First-principles data

crystal; space group; functional; result
W₂CoPt₄Cu; P4/mmm, #123; EAM (force field); atomic volume 14.6 Å³ per atom
lithium tetraselenophosphate; Pmn2₁, #31; r2SCAN; computed minimum direct band gap 2.353 eV